First-principles data

crystal; space group; functional; S 3p orbital occupancy per atom; band center ε_3p − E_VBM of occupied S states [eV]
MnSTe; F-43m, no. 216; DFT (r2SCAN); 4.7; -3.47